First-principles data

1. 3C-SiC [F-43m], Mn on Si's site, 3C polytype, charge -1, spin 2, about Cs symmetry: hybrid DFT (HSE06) net unpaired spin on all carbon atoms combined -0.07 electrons, net unpaired spin on all manganese atoms combined 3.82 electrons, net unpaired spin on all silicon atoms combined 0.25 electrons